- orthorhombic Zr2TiIr2In3(010) slab (Amm2, orthorhombic), 12.9 Å thick: HISS density of states within about 0.2 eV of the Fermi level 0.482 states/eV per atom
- orthorhombic CdHgS2(010) slab (Pmc2_1, orthorhombic), 7.2 Å thick: WC computed band gap 1.05 eV
- monoclinic BaFeN3 (C2/m, monoclinic): GGA-PBEsol net magnetic moment 0.04 μB/atom
- orthorhombic HfVSn2O8 (Immm, orthorhombic): HSE06 hybrid DFT bulk modulus 226 GPa
- tetragonal Co2Pt3(110) slab (I4/mmm, tetragonal), 3.8 Å thick: MACE-MPA-0 (machine-learned potential) surface energy 2.06 J/m2
- SrAgCrTe3 (P21/m), (010) surface, 4.2 Å film: r2SCAN meta-GGA largest spin moment on one atom 3.419 μB
- monoclinic Pt7Ag5 (Cm, monoclinic), Ga-for-Pt substitution (site 5 of 7), 1 in every 21 substituted: GGA-PBEsol substitution energy -1.26 eV
- tetragonal Zr4CoGa(101) slab (P4/mcc, tetragonal), 8.3 Å thick: r2SCAN+SOC density of states within about 0.2 eV of the Fermi level 1.160 states/eV per atom